First-principles data

compound, theory, remark, binding energy (positive if they attract) (between neutral defects) [eV]
a vacancy of Mo beside O on S's site in free-standing monolayer 2H-MoS2, r2SCAN+rVV10, not checked against measurements, 0.36